When a sheet of WMoTe4 (space group Pmn21) (2 layers) is calculated with LDA, the vacuum work function is 4.8 eV. We ran GGA-PBEsol on cubic lithium iodide and found that its lattice constant a is 5.915 Å, its ρ_calc is 4.295 g/cc, its average nearest-neighbor distance is 2.958 Å and its minimum interatomic distance is 2.958 Å. As measured, it has a = 6 Å (rock salt, X-ray diffraction) and a density of 4.08 g/cm³ (cubic). When the (11-20) face of wurtzite gallium(III) phosphide (space group No. 186) (d_slab = 7.7 Å) is calculated with PET-OMat-S (machine-learned potential), the surface energy per unit area is 0.7 J m-2. Experiment gives GaP (F-43m) a surface energy of 0.94 J/m² ((110) face, fracture energy, fracture experiments). When the (10-10) face of hexagonal Ta2NbP3 (space group No. 189) (d_slab = 19.7 Å) is calculated with GGA-PBEsol, the density of states within about 0.2 eV of the Fermi energy is 0.321 states/eV per atom.